InTl2NaF6 (Fm-3m, no. 225)
functional: DFT-r2SCAN
mean Bader charge on sodium atoms: 0.90 e
mean Bader charge on thallium atoms: 0.89 e
mean Bader charge on indium atoms: 2.17 e
mean Bader charge on fluorine atoms: -0.81 e

NaLiMnCO7P (P21, no. 4)
functional: r2SCAN+U
electron mass parallel to the b-axis: 0.51 m₀
c-axis electron effective mass: 17 m₀
electron effective mass perpendicular to the bc plane: 43 m₀

PaFe3B (Pm-3m)
functional: DFT-r2SCAN
volume magnetization μ_0M: 0.36 T
spin polarization at the Fermi level: -64 %

SnY6P3S2 (C2/m, no. 12)
functional: DFT-r2SCAN
resistivity–mean free path product along the worst axis: 41.6 ×10⁻¹⁶ Ω m²

Mo2Ac5O12 (C2/m, no. 12)
functional: r2SCAN+U
Mo-projected spin moment magnitude from a calculation with spin-orbit coupling: 0.86 Bohr magnetons

Ca2IrAg (P4/mmm)
functional: DFT-r2SCAN
zz component of the Ca electric-field-gradient tensor in its principal axis system: -0.28 ×10²¹ V/m²
EFG asymmetry parameter η at the Ca site: 0.00
abs(C_Q) for Ca: 0.280 MHz
max. NQR freq. (Ca): 0.060 MHz
zz component of the Ag electric-field-gradient tensor in its principal axis system: 1.25 ×10²¹ V/m²
EFG asymmetry parameter η at the Ag site: 0.00

SnAu2Sr2 (C2/c, no. 15)
functional: DFT-r2SCAN
real part ε_1 of the complex permittivity for 633 nm light: -6.2
Im(ε) at 633 nm: 13

AuPd2BaP (P4/nmm, no. 129)
functional: DFT-r2SCAN
Fermi-level density of states g(E_F) in the presence of SOC: 0.57 per eV per atom

NpULiSe4 (Imma, no. 74)
functional: DFT-HSE06
theoretical energy gap: 1.29 eV

La5CO4 (I4/m)
functional: DFT-r2SCAN
remark: metallic, and in good metals electrons carry most of the heat
bulk modulus divided by modulus of rigidity: 1.90
v_l: 5.42 km/s
shear wave velocity: 3.02 km/s
average elastic wave velocity v_m: 3.36 km/s
Debye temperature (Θ_D): 383 K
κ_L,min: 0.93 W m-1 K-1

AuNiSc2 (P4/mmm, no. 123)
functional: DFT-r2SCAN
mean Bader charge on scandium atoms: 1.56 e
mean Bader charge on nickel atoms: -1.55 e
mean Bader charge on gold atoms: -1.57 e

Ca6Ag2Zn (Fmmm)
functional: DFT-r2SCAN
L*: 89
a*: -2
CIE 1976 b* coordinate: 20
chroma (C*_ab): 21